First-principles data

According to AM05, hexagonal ordered KSe0.5S0.5 (P63mc) has a volume of 32.7 Å³ per atom.
At the OFR2 level, cubic MgScCu2 (Fm-3m) (biaxially strained by -2% in the (111) plane) shows a volume of 15.3 Å³ per atom.
At the r2SCAN level, cubic V6ZnSb (Pm-3) shows a volume of 14.1 Å³ per atom.
At the PET-OMat-S (machine-learned potential) level, hexagonal V4InGeN2 (P-6m2) shows a ΔHf of -0.70 eV/atom.
At the r2SCAN level, monoclinic Sc4PdPt3Zn2 (Cm) shows a ΔHf of -1.03 eV/atom.
According to LDA, tetragonal KAlTe2 (I4/mcm) has a volume of 29.9 Å³ per atom.
At the PET-OMat-S (machine-learned potential) level, trigonal MgBeAsH (P3m1) shows a volume of 13.1 Å³ per atom.
At the r2SCAN level, tetragonal MgAg2SnTe4 (I-4) (+2.4% strain along [100], no Poisson relaxation) (remark: without LO-TO splitting) shows a highest phonon wavenumber at q = 0 (without LO–TO splitting) of 239 cm^-1.